First-principles data

According to HSE06, a neutral missing titanium atom (VTi) (site 2 of 3) in Pt3Ti4 (R-3, rhombohedral) (Ti-rich limit, 28-atom supercell) (remark: doubtful: it includes the strain energy of another functional's geometry) has a formation energy E_f of 1.56 eV.

At the PBEsol level, Li3Ru2ZnZr6 (I4mm, tetragonal) shows a formation energy per atom of -0.09 eV per atom.

According to TASK, a neutral missing zirconium atom (VZr) in C3NTi3Zr (R3m, rhombohedral) (supercell of 32 atoms) has an average DOS within approximately ±0.4 eV of the Fermi level of 0.170 states/eV per atom.

At the PBEsol+DMFT level, an atomically thin sheet of Fe2Ga2S5 (P63/mmc, hexagonal) (N = 2 layers) (remark: not the ground state) shows a calculated E_gap of 0.00 eV.

According to HLE17, an atomically thin sheet of At2Pb (R-3m, rhombohedral) (N = 3 layers) has a calculated E_gap of 2.54 eV.

According to PBEsol, Ca2IrLa (100) (Pnma, orthorhombic) (film 7.5 angstroms in thickness) has an average DOS within approximately ±0.2 eV of the Fermi level of 0.927 states/eV per atom.

According to HSE06, Ga2IrLaPd (P4/nmm, tetragonal) has an average DOS within approximately ±0.4 eV of the Fermi level of 0.600 states/eV per atom.

At the r2SCAN+SOC level, Au2In2Sn (10-10) (P-3m1, trigonal) (film 11.9 angstroms in thickness) shows a surface formation energy of 0.82 J/m2.

According to PBEsol, Al3In5O12 (Imm2, orthorhombic) has a formation energy per atom of -1.97 eV per atom.

According to DD-RSH-CAM, Se substituting for Te (site 4 of 4) in Cd8STe7 (Amm2) (1 in 14) has a calculated max. energy gap near E_F of 1.602 eV and a calculated energy of the lowest unoccupied state relative to the highest occupied state of 1.602 eV.

At the r2SCAN+SOC level, Ir3W2Zn (P4/mmm, tetragonal) (remark: doubtful) shows an average DOS within approximately ±0.4 eV of the Fermi level of 0.468 states/eV per atom.

At the PBEsol+DMFT level, phosphorus on the arsenic site (PAs) in AsFe2NSr (Cmcm, orthorhombic) (1 of 6 replaced) shows a highest long-lived on-site d-electron moment in the paramagnetic (PM) phase of 1.853 μ_B and a maximum equal-time d-shell moment of 2.438 μ_B.

According to r2SCAN, AsSc3Te (010) (P21/m, monoclinic) (film 5.9 angstroms in thickness) has a surface formation energy of 1.22 J/m2.

At the LDA level, an atomically thin sheet of S2Sb (C2/m, monoclinic) (N = 4 layers) shows an electron affinity χ of 3.97 eV.

According to r2SCAN, Fe2Ni5Pt2 (100) (C2/m, monoclinic) (film 12.0 angstroms in thickness) has a surface formation energy of 1.75 J/m2.

According to PBEsol, copper on the nickel site (CuNi) in IrNiO6Ra2 (Fm-3m, cubic) (1 of 4 replaced) (remark: doubtful: the cell's symmetry or starting geometry may have kept it from a lower structure) has a ΔE_sub of 0.38 eV.